DFT results

Compound & Symmetry & System & Functional & Remark & Result \\
\hline
Sr₂OTe & P4/nmm & evaluated at temperature T = 300 K & r²SCAN+rVV10 & - & lattice thermal conductivity 4.6 W/(m K); isotopically pure lattice thermal conductivity 4.7 W/(m K); lattice thermal conductivity in 100 nm grains 3.5 W/(m K); lattice thermal diffusivity 3.2 mm²/s; isochoric heat capacity 1.44 MJ/(m³ K); heat capacity weighted anharmonic linewidth percent of frequency 2.0 \\
Ga₂VMoO₆ & C2/c & evaluated at temperature T = 600 K & r²SCAN+U & - & lattice thermal conductivity (a) 6.6 W/(m K); lattice thermal conductivity (b) 5.5 W/(m K); lattice thermal conductivity (c) 6.3 W/(m K) \\
Ag₂WS₄ (silver tetrathiotungstate) & P4̄2m & evaluated at temperature T = 300 K & r²SCAN+rVV10 & - & lattice thermal conductivity (a) 2.5 W/(m K); lattice thermal conductivity (b) 2.5 W/(m K); lattice thermal conductivity (c) 0.81 W/(m K) \\
CoMnSc₂O₆ & P2₁/c & evaluated at temperature T = 300 K & r²SCAN+U & - & lattice thermal conductivity 4.2 W/(m K); isotopically pure lattice thermal conductivity 4.2 W/(m K); lattice thermal conductivity in 100 nm grains 3.4 W/(m K); lattice thermal diffusivity 1.4 mm²/s; isochoric heat capacity 3.13 MJ/(m³ K); heat capacity weighted anharmonic linewidth percent of frequency 3.0 \\
FePtSbO₆ & P3̄1c & evaluated at temperature T = 300 K & r²SCAN+U & - & lattice thermal conductivity (a) 15 W/(m K); lattice thermal conductivity (b) 15 W/(m K); lattice thermal conductivity (c) 10 W/(m K) \\
Cs₃AlGe₂O₇ & C2/c & evaluated at temperature T = 300 K & DFT (r2SCAN) & - & lattice thermal conductivity (a) 1.0 W/(m K); lattice thermal conductivity (b) 0.56 W/(m K); lattice thermal conductivity (c) 1.6 W/(m K) \\
Zn₂FeSbO₆ & R3 & evaluated at temperature T = 600 K & r²SCAN+U & - & lattice thermal conductivity 3.0 W/(m K); isotopically pure lattice thermal conductivity 3.0 W/(m K); lattice thermal conductivity in 100 nm grains 2.4 W/(m K); lattice thermal diffusivity 0.83 mm²/s; isochoric heat capacity 3.62 MJ/(m³ K); heat capacity weighted anharmonic linewidth percent of frequency 5.8 \\
AgAuS₄ & P2/c & evaluated at temperature T = 600 K & DFT (r2SCAN) & - & lattice thermal conductivity (a) 1.1 W/(m K); lattice thermal conductivity (b) 0.55 W/(m K); lattice thermal conductivity (c) 1.5 W/(m K) \\
CaMgGe & Pnma & evaluated at temperature T = 300 K & DFT (r2SCAN) & - & lattice thermal conductivity 4.6 W/(m K); isotopically pure lattice thermal conductivity 4.7 W/(m K); lattice thermal conductivity in 100 nm grains 3.4 W/(m K); lattice thermal diffusivity 2.7 mm²/s; isochoric heat capacity 1.68 MJ/(m³ K); heat capacity weighted anharmonic linewidth percent of frequency 1.1 \\
SrSiN2 & P21/c & at 600 K & DFT (r2SCAN) & - & lattice thermal conductivity 2.6 W/(m K); isotopically pure lattice thermal conductivity 2.6 W/(m K); lattice thermal conductivity in 100 nm grains 2.4 W/(m K); lattice thermal diffusivity 0.96 mm²/s; isochoric heat capacity 2.66 MJ/(m³ K); heat capacity weighted anharmonic linewidth percent of frequency 4.0 \\
SmBO3 & P-1 & at 300 K & DFT (r2SCAN) & - & lattice thermal conductivity (a) 3.4 W/(m K); lattice thermal conductivity (b) 3.2 W/(m K); lattice thermal conductivity (c) 3.4 W/(m K) \\
AgSbTeO₆ & P3̄1c & evaluated at temperature T = 600 K & DFT (r2SCAN) & - & lattice thermal conductivity 2.0 W/(m K); isotopically pure lattice thermal conductivity 2.0 W/(m K); lattice thermal conductivity in 100 nm grains 1.9 W/(m K); lattice thermal diffusivity 0.73 mm²/s; isochoric heat capacity 2.76 MJ/(m³ K); heat capacity weighted anharmonic linewidth percent of frequency 3.7 \\
GaAl₄P₅ & Imm2 & evaluated at temperature T = 600 K & DFT (r2SCAN) & - & lattice thermal conductivity 19 W/(m K); isotopically pure lattice thermal conductivity 19 W/(m K); lattice thermal conductivity in 100 nm grains 9.3 W/(m K); lattice thermal diffusivity 9.9 mm²/s; isochoric heat capacity 1.92 MJ/(m³ K); heat capacity weighted anharmonic linewidth percent of frequency 0.88 \\
Cu₂HgSnTe₂S₂ & Fmm2 & evaluated at temperature T = 300 K & r²SCAN+rVV10 & - & lattice thermal conductivity (a) 1.2 W/(m K); lattice thermal conductivity (b) 1.1 W/(m K); lattice thermal conductivity (c) 0.76 W/(m K) \\
MnIn₄SnS₈ & R3m & evaluated at temperature T = 600 K & DFT (r2SCAN) & metallic, and in good metals electrons carry most of the heat; the lattice part leaves out scattering by electrons, so may be too high & lattice thermal conductivity (a) 1.2 W/(m K); lattice thermal conductivity (b) 1.2 W/(m K); lattice thermal conductivity (c) 1.0 W/(m K) \\
ZnSiN2 & I-42d & at 600 K & DFT (r2SCAN) & - & lattice thermal conductivity (a) 21 W/(m K); lattice thermal conductivity (b) 21 W/(m K); lattice thermal conductivity (c) 23 W/(m K) \\